First-principles data

Q: What does DFT (r2SCAN) give for AlIrF6 (space group R-3)?
A: The Al RMS displacement per axis at 0 K is 0.043 Å, the Ir RMS displacement per axis at 0 K is 0.027 Å and the F RMS displacement per axis at 0 K is 0.057 Å.

Q: What does HSE06 with spin–orbit coupling give for conduction electrons in PbSe2 (lead diselenide) (space group I4/mcm)?
A: The peak thermoelectric power factor per relaxation time at 600 K for a thermopower magnitude of 100 μV/K or more is 11 ×10¹⁰ W/(m K² s) and the peak thermoelectric power factor per relaxation time at 900 K for a thermopower magnitude of 100 μV/K or more is 21 ×10¹⁰ W/(m K² s).

Task: estimate the DFT (r2SCAN) result for MgCa2Li4Si2N6 (space group C2/m).
Answer: average Li vibrational frequency ωav 431 cm^-1, average Ca vibrational frequency ωav 245 cm^-1, average Mg vibrational frequency ωav 277 cm^-1, average Si vibrational frequency ωav 512 cm^-1 and average N vibrational frequency ωav 522 cm^-1

Q: What does DFT (r2SCAN) give for GaAg2BSe4 (space group I-4)?
A: The nearest-neighbour B–Se distance is 2.08 Å, the nearest-neighbour Ga–Se distance is 2.43 Å and the nearest-neighbour Ag–Se distance is 2.62 Å.